Computed values

With r2SCAN, we obtain for SnB2TiS6 (R-3) (+1% biaxial strain in the (0001) plane, other dimensions held) a softest optical mode frequency at q = 0 (negative if unstable) of 32.86 cm-1.

Calculations on gold nickel oxide (AuNiO2) (R-3m) with WC yield a softest optical mode frequency at q = 0 (negative if unstable) of 108.0 cm-1.

Calculations on Rb2TeS2 (Cmc21) (ε_biax = +1% in the (001) plane) with PBEsol yield a softest optical mode frequency at q = 0 (negative if unstable) of 46.83 cm-1.

With r2SCAN, we obtain for potassium silver yttrium iodide (K2AgYI6) (R3) a softest optical mode frequency at q = 0 (negative if unstable) of 27.72 cm-1, an average ε_∞ of 3.812, a mean long-wavelength refractive index of 1.952 and a linear birefringence (e-ray index minus o-ray index) of 0.006.

Calculations on Sb4S4I3Cl (Cm) with r2SCAN+D3(BJ) yield a softest optical mode frequency at q = 0 (negative if unstable) of 18.15 cm-1.

Calculations on La3PAs2 (Immm) with PBEsol yield a softest optical mode frequency at q = 0 (negative if unstable) of 94.83 cm-1.

With HSE06, we obtain for niobium gold carbide (Nb2AuC) (R-3m) (ε_biax = +0.5% in the (10-10) plane) a softest optical mode frequency at q = 0 (negative if unstable) of 73.33 cm-1.

Calculations on intermetallic FeRhPt4 (Amm2) (using the FeRhNi4 cell parameters) with MACE-MPA-0 (machine-learned potential) yield a softest optical mode frequency at q = 0 (negative if unstable) of 143.7 cm-1.

Calculations on gadolinium scandium carbide (Gd3ScC) (Pm-3m) with PBEsol yield a softest optical mode frequency at q = 0 (negative if unstable) of 82.86 cm-1.

With PBEsol, we obtain for GaO (Immm) (at 8 GPa) a softest optical mode frequency at q = 0 (negative if unstable) of 166.4 cm-1, an orientation-averaged phonon thermal conductivity at 300 K of 21.58 W/m-K and an average κ_L at 300 K (isotopically pure) of 21.79 W/m-K.

With SevenNet-l3i5+D3(BJ) (machine-learned potential), we obtain for As2Se3 (P-3m1) (+1.6% biaxial strain in the (0001) plane) a softest optical mode frequency at q = 0 (negative if unstable) of 16.39 cm-1.

Calculations on CrN2 (P-6m2) with PBEsol yield a softest optical mode frequency at q = 0 (negative if unstable) of 634.9 cm-1.

Calculations on Ta2WSiC4 (P3m1) (+1.6% biaxial strain in the (0001) plane, other dimensions held) with HSE06 yield a softest optical mode frequency at q = 0 (negative if unstable) of 60.70 cm-1.

Calculations on calcium yttrium sulfide (Ca2YS3) (P-3m1) (-1.5% axial strain in the [0001] direction) with PBEsol yield a softest optical mode frequency at q = 0 (negative if unstable) of 123.9 cm-1.

Calculations on sodium indium sulfide (NaInS2) (C2) with PET-MAD-S 1.6 (machine-learned potential) yield a softest optical mode frequency at q = 0 (negative if unstable) of 54.40 cm-1.

With MACE-MPA-0 (machine-learned potential), we obtain for ThCr2Si2-type SrCo2Si2 a softest optical mode frequency at q = 0 (negative if unstable) of 143.5 cm-1.

Calculations on lithium strontium copper fluoride (LiSrCuF6) (P312) (+1.5% axial strain in the [1-100] direction) with SevenNet-0 (machine-learned potential) yield a softest optical mode frequency at q = 0 (negative if unstable) of 81.58 cm-1.

Calculations on BiInSe3 (R3m) (at 3 GPa) with LDA yield a softest optical mode frequency at q = 0 (negative if unstable) of 54.16 cm-1.

With HSE06, we obtain for cadmium mercury zinc telluride (Cd3HgZn2Te6) (P3m1) (under an applied pressure of 1 GPa) a softest optical mode frequency at q = 0 (negative if unstable) of 18.29 cm-1.

Calculations on NaAgCdSnS4 (I-4) with PBEsol yield a softest optical mode frequency at q = 0 (negative if unstable) of 42.01 cm-1.

Calculations on powellite (CaMoO4) (biaxially strained by +1% in the (110) plane, cell otherwise fixed) with HSE06 yield a softest optical mode frequency at q = 0 (negative if unstable) of 113.3 cm-1.

Calculations on intermetallic Ba2PtAu (Amm2) (using the Ca2PtAu cell parameters) with PET-OMat-S (machine-learned potential) yield a softest optical mode frequency at q = 0 (negative if unstable) of 64.46 cm-1.

With r2SCAN, we obtain for HfPd2Ag (P4/mmm) a softest optical mode frequency at q = 0 (negative if unstable) of 39.45 cm-1.

With PBEsol, we obtain for magnesium zinc oxide (Mg2ZnO3) (I4/mmm) (+1.2% axial strain in the [110] direction) a softest optical mode frequency at q = 0 (negative if unstable) of 151.5 cm-1, an orientation-averaged phonon thermal conductivity at 300 K of 17.42 W/m-K, a lattice thermal conductivity perpendicular to the c axis at 300 K of 19.79 W/m-K and an average κ_L at 300 K (isotopically pure) of 17.92 W/m-K.